DFT results

baddeleyite-type HfO2, Al–N complex (Al_Hf–N_O), charge +3, spin 1/2, on the O site with 3 Hf at a mean 2.08 Å, about C1 symmetry, nucleus: O with 1 N at 1.30 Å and 2 Hf at 2.16 to 2.38 Å, 1.3 Å from the atom with the most spin by DFT-HSE06 => site-projected net spin of p character (PAW sphere) 0.185 electrons
alpha-quartz SiO2 in #154, B–Mg complex (B_Si–Mg_Si), charge 0, spin 1/2, about C1 symmetry, nucleus: O with 1 O at 1.33 Å and 1 Si at 1.72 Å, 1.33 Å from the atom with the most spin by DFT-HSE06 => site-projected net spin of p character (PAW sphere) 0.268 electrons
β-Si3N4 in P63/m, Al on Si's site next to C on N's site, charge +1, spin 1/2, on the N site with 3 Si at a mean 1.73 Å, about C1 symmetry, nucleus: N with 3 Si at 1.73 to 1.74 Å, 2.79 Å from the atom with the most spin by DFT-HSE06 => site-projected net spin of p character (PAW sphere) 0.045 electrons
sapphire (Al2O3), F–vacancy complex (F_O–V_Al), charge 0, spin 1, about C1 symmetry, nucleus: O with 4 Al at 1.86 to 2.07 Å, 2.29 Å from the atom with the most spin by DFT-HSE06 => site-projected net spin of p character (PAW sphere) 0.124 electrons